Si dangling bond backed by three C near the nitrided SiO2/4H-SiC interface on the polar faces, 0.7 Å into the 4H-SiC from interface 1, the Si face, (0001), of 4H-SiC against nitrided SiO2, total charge 0, reaction: Si-F + H2O → Si-OH + HF
functional: RPBE
remark: one path at one site in one model; an end point may not be fully relaxed; not checked against measurements
energy of the transition state relative to the neutral passivated site alone and H2O in the gas: 2.34 eV
energy of the final state relative to the neutral passivated site alone and H2O in the gas: 0.56 eV

threefold-coordinated Ga atom with one dangling bond and three N neighbours, near the interface between SiO2 and the polar faces of Al0.25Ga0.75N, 0.6 Å into the Al0.25Ga0.75N from interface 1, the metal face, (0001), of Al0.25Ga0.75N against SiO2, total charge 0, reaction: among the atoms of Ga-H + H2O, a step that breaks Ga-H, Ga-O and O-H and forms Al-O, Ga-O and H-H
functional: HSE06
remark: one path at one site in one model; a more direct path may be much lower; may include a change elsewhere in the stack; not checked against measurements
energy of the transition state relative to the neutral passivated site alone and H2O in the gas: -0.08 eV